Calculated properties

At the r2SCAN+rVV10 level, atomic S adsorbed on hydroxylated α-Al2O3(0001), with 15.3 bridging OH per nm² (adsorbate surface density 0.73 × 10¹⁸ m⁻²) shows a deformation energy of the surface of 0.54 eV, an interaction energy of the deformed adsorbate and surface of -2.07 eV, a nonlocal dispersion term of the adsorption energy of -0.16 eV, a zero-point energy change on adsorption of 0.04 eV and a highest harmonic wavenumber of the adsorbate of 679 cm-1.
According to r2SCAN+rVV10, iPrOH adsorbed on α-cristobalite SiO2(101) with 2.4 OSiMe3 and 2.4 OH per nm² (0.61 intact molecules per nm²) (remark: one of several forms of this termination) has a deformation energy of the surface of 0.16 eV, a deformation energy of the adsorbate of 0.01 eV, an interaction energy of the deformed adsorbate and surface of -1.00 eV and a nonlocal dispersion term of the adsorption energy of -0.36 eV.
At the r2SCAN+rVV10 level, HfCl₄ adsorption on NH₂- and H-covered Si(100)-2×1, one NH₂ and one H per dimer, all NH₂ on the same side of the row (0.85 intact molecules per nm²) shows a deformation energy of the surface of 0.45 eV, a deformation energy of the adsorbate of 0.79 eV, an interaction energy of the deformed adsorbate and surface of -3.07 eV, a nonlocal dispersion term of the adsorption energy of -0.44 eV, a zero-point energy change on adsorption of 0.02 eV and a highest harmonic wavenumber of the adsorbate of 349 cm-1.
At the r2SCAN+rVV10 level, benzene adsorbed on amorphous HfO2 with 6.7 OH per nm² (coverage 0.84 per nm², intact) (remark: one small patch, and a learned potential made the glass) shows a deformation energy of the surface of 0.04 eV, a deformation energy of the adsorbate of 0.01 eV, an interaction energy of the deformed adsorbate and surface of -0.78 eV and a nonlocal dispersion term of the adsorption energy of -0.42 eV.